| crystal | space group | system | functional | remark | net spin moment of the cell [μB] | largest spin moment on one atom [μB] |
|---|---|---|---|---|---|---|
| Be3 Na2 S4 | #187 | neutral V_Na (12-fold site), 27 atoms per supercell | PBEsol+D3(BJ) | doubtful: the moment doesn't fit the electron count, so bands are partly filled on this k-mesh | 0.550 | 0.063 |
| Ga3 In1 Se3 Te1 | #156 | Sb_Se (site 2 of 3), 1/12 substitution | r²SCAN+D3(BJ) | doubtful: the moment doesn't fit the electron count, so bands are partly filled on this k-mesh | 0.779 | 0.212 |
| Ag2 F5 Na3 | #71 | O_F (site 1 of 3), 10% O doping | PBE | - | 0.998 | 0.266 |
| Cd1 O4 Zn3 | #156 | neutral V_Zn (site 1 of 3), 32 atoms per supercell | PBEsol | doubtful: the moment doesn't fit the electron count, so bands are partly filled on this k-mesh | 1.776 | 0.308 |
| CdZn3S2Se2 | P3m1 | neutral Cd vacancy, 32-atom cell | PBE | doubtful: the moment doesn't fit the electron count, so bands are partly filled on this k-mesh | 0.529 | 0.081 |
| RbBe2BO3F2 | R32 | neutral Be vacancy, 36-atom cell | r2SCAN | - | 2 | 0.370 |
| α-quartz SiO2 | #152 | Ga_Si, 1/9 substitution | LDA | - | 1 | 0.103 |
| Al2 Ga1 N4 Sc1 | #6 | neutral N_i, 32 atoms per supercell | LDA | - | 1 | 0.408 |
| InGaAl4N6 | P3m1 | C substituting for N (site 4 of 6), 1 in 18 | LDA | doubtful | 0.119 | 0.057 |
| Al4 Ge1 O8 | #12 | Zn_Al (4-fold site), 12.5% Zn doping | LDA | - | 0.929 | 0.173 |
| Al3 Ga2 In1 N6 | #156 | Cd_Ga (site 2 of 2), 1/6 substitution | PBE | doubtful | 0.250 | 0.057 |
| Ga1 In1 Se1 Te1 | #160 | neutral Te_In, +1% biaxial strain in the (0001) plane of the ordered structure, 28-atom supercell | PBE+D3(BJ) | doubtful | 0.243 | 0.039 |
| Ga4 P3 Sb1 | #215 | Se_P, 1/12 substitution | LDA | doubtful | 0.000 | 0.000 |
| Cl8 Li2 Mn1 Na4 | #139 | - | HSEsol | - | 10 | 4.499 |
| Al3 O6 Y1 | #146 | neutral V_Y, 40 atoms per supercell | revTPSS | - | 3 | 0.447 |
| Mo1 Se1 Te3 W1 | #156 | Bi_Te (site 3 of 3), 1/12 substitution | rev-vdW-DF2 | doubtful: the moment doesn't fit the electron count, so bands are partly filled on this k-mesh | 0.703 | 0.077 |